Computed values

Q: What does PBEsol+D3(BJ) give for Al2NP (No. 156) (under biaxial strain of +2% in the (0001) plane) (remark: without LO-TO splitting)?
A: The maximum zone-center phonon frequency (no LO-TO splitting) is 648 cm^-1.